First-principles data

amorphous InGaZnO4 quenched at 3 K/ps, In atom (with a share of the trapped electrons; neighbours O at 2.05, 2.20 and 2.29 Å; H at 1.79 Å; nearest metal In at 2.85 Å; 1.79 Å from the defect) at an O vacancy holding one H (charge -1; as H on metal; the missing O was bonded to 3 In; nearest metals In at 1.9 Å, In at 1.9 Å, In at 2.0 Å, Zn at 2.9 Å and Ga at 3.5 Å) | LAK on r²SCAN geometries (remark: such values missed their lab check, which had only other elements; a learned potential made the glass; metals trap two of the electrons, and in HSE06 such forms are almost never as stable as charge +1; includes a lasting rearrangement of the glass) | ¹¹⁵In nuclear quadrupole coupling constant (C_Q) 208 MHz | quadrupole asymmetry parameter η 0.63